{"compound": "NiCoAs", "space_group": "Amm2", "system": "double counting: fixed, bands: r2scan, kelvin: 600", "method": "r2SCAN+DMFT at 600 K with a fixed double counting", "magnetic ions' share of the states at the poorer edge of the gap by DMFT, taken as 0 if there is no gap or a wide band sets it [%]": 0.00}
{"compound": "LaRhB", "space_group": "P4/nmm", "method": "DFT (r2SCAN)", "remark": "the magnetic order is undecided", "largest atomic moment [μB]": 0.16, "magnetisation [T]": 0.11, "size of the spin polarisation at Fermi level [%]": 2}
{"compound": "SnCoY2O6", "space_group": "Ibca", "method": "r2SCAN+U+rVV10", "density [g/cm³]": 5.67, "energy above competing phases [meV/atom]": 109}
{"compound": "Co5Ge2", "space_group": "C2/m", "method": "DFT (r2SCAN)", "largest atomic moment [μB]": 1.86, "magnetisation [T]": 1.12, "size of the spin polarisation at Fermi level [%]": 60, "lead of parallel spins over the best other order [meV per magnetic atom]": 46.2}
{"compound": "BaMgO2", "space_group": "Pnma", "method": "DFT (r2SCAN)", "bulk modulus [GPa]": 76}
{"compound": "AlGa2Mn", "space_group": "P-1", "method": "DFT (r2SCAN)", "bulk modulus [GPa]": 74}
{"compound": "W6Ti14N21", "space_group": "P-31m", "system": "spin polarisation off", "method": "DFT (r2SCAN)", "formation energy [eV per atom]": -1.4}
{"compound": "MgCu2Ag", "space_group": "P3m1", "method": "DFT (r2SCAN)", "formation energy [eV per atom]": 0.0}
{"compound": "Cu2CoSn", "space_group": "Fm-3m", "method": "DFT (r2SCAN)", "magnetic moment [μB per atom]": 0.0}
{"compound": "SnHfCo2O6", "space_group": "Pna21", "method": "r2SCAN+U+rVV10", "volume [Å³ per atom]": 12}
{"compound": "Ca3CSe", "space_group": "C2/m", "system": "spin polarisation off", "method": "DFT (r2SCAN)", "calculated band gap [eV]": 0.0}
{"compound": "Sn3AlInN4", "space_group": "P3m1", "method": "r2SCAN+rVV10", "calculated band gap [eV]": 0.0}
{"compound": "WRu2O6", "space_group": "P-421m", "method": "DFT (r2SCAN)", "bulk modulus [GPa]": 266}
{"compound": "Au3Sc2P4", "space_group": "P4/mmm", "method": "r2SCAN+rVV10", "formation energy [eV per atom]": -0.5}
{"compound": "La2BaO4", "space_group": "P2/m", "method": "DFT (r2SCAN)", "density [g/cm³]": 5.35, "cohesive energy [eV/atom]": 6.28}
{"compound": "LiSbN2", "space_group": "R-3m", "system": "(0001) slab", "method": "DFT (r2SCAN)", "surface energy [J/m²]": 0.9}